DFT results

| Compound | Functional | Remark | Segregation energy from its most stable site in bulk Al (negative if bound) [eV] |
|---|---|---|---|
| diffusion of Ti along the fcc Al Σ5 (310)[001] symmetric tilt GB | RPBE | the same calculation in r2SCAN missed its lab check | -0.06 |